{"compound": "nickel aluminum antimonide (Ni2AlSb)", "space_group": "Pmn21", "system": "(100) slab, film thickness 5.8 Å", "method": "DFT-PBE", "electronic DOS in a window of about ±0.2 eV centered on the Fermi energy [states/eV per atom]": 0.595}
{"compound": "manganese bismuthide", "space_group": "P63/mmc", "method": "DFT-PBEsol", "electronic DOS in a window of about ±0.2 eV centered on the Fermi energy [states/eV per atom]": 0.471, "mean Fermi velocity ⟨vF⟩ [10⁵ m/s]": 5.751, "electron spin polarization in an energy window around EF [%]": 4.99, "maximum site-projected spin moment [Bohr magnetons]": 3.492, "observed": "ordered moment 3.8 μB (powder, for Mn, 293 K, form factor extrapolated to H = 0, neutron diffraction)"}
{"compound": "copper", "system": "slab cut parallel to the (111) plane, thickness of about 8 Å, with substitution of the outermost Cu by Au", "method": "LDA (VWN)", "electronic DOS in a window of about ±0.2 eV centered on the Fermi energy [states/eV per atom]": 0.283}
{"compound": "zirconium vanadium carbide (ZrVC2)", "space_group": "P4/mmm", "method": "DFT-PBE", "electronic DOS in a window of about ±0.2 eV centered on the Fermi energy [states/eV per atom]": 0.473, "mean Fermi velocity ⟨vF⟩ [10⁵ m/s]": 4.049}
{"compound": "PdInSn2 intermetallic", "space_group": "P-3m1", "system": "(11-20) slab, film thickness 8.9 Å", "method": "DFT-PBEsol", "electronic DOS in a window of about ±0.2 eV centered on the Fermi energy [states/eV per atom]": 0.516}
{"compound": "MgCd", "space_group": "Pmma", "system": "(110) surface, 6.9 Å film", "method": "DFT-PBEsol", "electronic DOS in a window of about ±0.2 eV centered on the Fermi energy [states/eV per atom]": 0.418}
{"compound": "titanium", "system": "slab cut parallel to the (0001) plane, thickness of about 12 Å, with substitution of the outermost Ti by Al", "method": "vdW-DF-cx", "electronic DOS in a window of about ±0.2 eV centered on the Fermi energy [states/eV per atom]": 0.719}
{"compound": "IrGa3 intermetallic", "space_group": "P42/mnm", "system": "(100) slab, film thickness 6.5 Å", "method": "DFT-r2SCAN", "electronic DOS in a window of about ±0.2 eV centered on the Fermi energy [states/eV per atom]": 0.414}
{"compound": "cobalt metal", "system": "slab cut parallel to the (111) plane, ≈8-Å-thick layer", "method": "DFT-PBE", "electronic DOS in a window of about ±0.2 eV centered on the Fermi energy [states/eV per atom]": 0.811, "electron spin polarization in an energy window around EF [%]": -62.36, "maximum site-projected spin moment [Bohr magnetons]": 1.773}
{"compound": "face-centered cubic gold", "method": "r²SCAN+D3(BJ)", "electronic DOS in a window of about ±0.2 eV centered on the Fermi energy [states/eV per atom]": 0.268, "mean Fermi velocity ⟨vF⟩ [10⁵ m/s]": 14.29}
{"compound": "TiGeSb (100)", "space_group": "P4/nmm", "system": "film thickness 9.2 Å", "method": "DFT (LDA)", "electronic DOS in a window of about ±0.2 eV centered on the Fermi energy [states/eV per atom]": 0.711}
{"compound": "zirconium(IV) telluride", "space_group": "P-3m1", "method": "PBE+D3(BJ)", "electronic DOS in a window of about ±0.2 eV centered on the Fermi energy [states/eV per atom]": 0.337, "mean Fermi velocity ⟨vF⟩ [10⁵ m/s]": 5.362}